Calculated properties

| compound | space group | case | functional | remark | substitution energy [eV] |
|---|---|---|---|---|---|
| scandium oxychloride (ScOCl) | - | I substituting for Cl ($\mathrm{I_{Cl}}$) in a sheet, site fraction 1/8 | DFT-LDA | doubtful: it includes the strain energy of another functional's geometry | 0.99 |
| Mo3ReS4Se4 | Imm2 | W substituting for Mo (next to 4 S and 2 Se), 1 in 6 | r2SCAN+rVV10 | - | 0.33 |
| HgTe | F-43m | Co substituting for Hg, 1 in 16 | GGA-PBEsol | - | 1.06 |
| monoclinic ZrCl$_{2}$I$_{2}$ | P2/c | Se substituting for Cl ($\mathrm{Se_{Cl}}$), site fraction 1/12 | r2SCAN+D3(BJ) | - | 2.46 |
| orthorhombic Ti$_{2}$Zn$_{5}$Sn | Pbam | Ag substituting for Zn ($\mathrm{Ag_{Zn}}$) (site 3 of 3), site fraction 1/20 | MACE-MPA-0 (machine-learned potential) | - | 0.49 |
| tetragonal RuAl$_{5}$ | I4/mcm | Pd substituting for Ru ($\mathrm{Pd_{Ru}}$), site fraction 1/8 | r2SCAN meta-GGA | - | -0.17 |
| orthorhombic Ba$_{2}$AgAu$_{4}$Sb$_{3}$ | C222 | Pt substituting for Au ($\mathrm{Pt_{Au}}$) (site 3 of 3), site fraction 1/12 | HSE06 hybrid DFT | - | -0.66 |
| orthorhombic potassium cadmium trichloride (KCdCl$_{3}$) | Imma | S substituting for Cl ($\mathrm{S_{Cl}}$) (4-fold site), site fraction 1/18 | r2SCAN+D3(BJ)-ATM | doubtful: it includes the strain energy of another functional's geometry | 2.84 |
| RuMn3S6 | R-3 | Zn substituting for Mn (site 1 of 2), 1 in 9 | GGA-PBEsol | not the ground state | 1.21 |
| IrRhZnAl | F-43m | Ni substituting for Rh, 1 in 8 | r2SCAN+rVV10 | doubtful | 0.63 |
| hexagonal tungsten carbide | - | In substituting for W ($\mathrm{In_{W}}$), site fraction 1/18 | OFR2 | doubtful: it includes the strain energy of another functional's geometry | 5.51 |
| HfCo5 | F-43m | Cu substituting for Co (16-fold site), 1 in 20 | HSE06 hybrid DFT | doubtful: it includes the strain energy of another functional's geometry | -0.35 |
| tetragonal Mn$_{3}$Co$_{4}$Pt | P$\bar{4}$m2 | Pd substituting for Co ($\mathrm{Pd_{Co}}$) (site 3 of 3), site fraction 1/16 | r2SCAN meta-GGA | doubtful: two programs disagree under PBEsol | -2.06 |
| orthorhombic BaHgSnS$_{4}$ | Ama2 | K substituting for Ba ($\mathrm{K_{Ba}}$), site fraction 1/4 | rev-vdW-DF2 | doubtful: it includes the strain energy of another functional's geometry | 3.55 |
| cubic Ca$_{2}$AuAg | Fm$\bar{3}$m | Pd substituting for Au ($\mathrm{Pd_{Au}}$), site fraction 1/8 | PET-MAD-S 1.6 (machine-learned potential) | - | 0.26 |
| Mg2Si | P-62m | As substituting for Si (site 2 of 2), 1 in 18 | GGA-PBEsol | doubtful | -1.30 |